formula & space group & method & result \\
\hline
Cs1 In1 O4 Si1 & Imm2 & r2SCAN & cesium 5p occupation number per atom 5.9; barycentre of the filled part of the Cs 5p band referenced to the valence band edge E$_v$ -6.40 eV; indium 5s occupation number per atom 0.5; barycentre of the filled part of the In 5s band referenced to the valence band edge E$_v$ -4.75 eV; indium 5p occupation number per atom 0.8; barycentre of the filled part of the In 5p band referenced to the valence band edge E$_v$ -3.01 eV \\
In2 O5 Sr2 & C2/m & r2SCAN & conduction-band effective mass 0.30 m0 \\
I1 Mo1 O6 Rb1 & Pna2$_1$ & r2SCAN & rigidity modulus 18.9 GPa; modulus of elasticity 48.2 GPa; Poisson ratio 0.27; calculated density 4.55 g cm⁻³; modulus of hydrostatic compression 34.3 GPa; Ranganathan–Ostoja-Starzewski anisotropy index 0.80 \\
LaNi2SnN & Cmcm & r2SCAN & DOS(E$_F$) (with SOC) 0.55 per eV per atom \\